Q: What does M06-SX give for Ba₄Mg₄As₃PO₂ [Amm2, no. 38] (remark: doubtful: it includes the strain energy of another functional's geometry)?
A: The energy of mixing from Ba2Mg2As2O and Ba2Mg2P2O in the I4/mmm structure is 1.345 meV/atom.

Q: What does M06-SX give for Ba4Mg4AsP3O2 [Amm2] (remark: doubtful: it includes the strain energy of another functional's geometry)?
A: The energy of mixing from Ba2Mg2As2O and Ba2Mg2P2O in the I4/mmm structure is 1.757 meV/atom.